DFT (r2SCAN) run on rhombohedral BaNb2O11P2 [R-3m] (remark: with most of the surface rearranged) finished: elongation of the equilibrium shape = 1, flatness of the equilibrium shape = 1.53, share of the equilibrium shape on its main form of face = 42 %, mean surface energy of the equilibrium shape = 0.79 J/m², formation energy of a 5 nm particle = -2.750 eV per atom, sphericity of the equilibrium shape = 0.88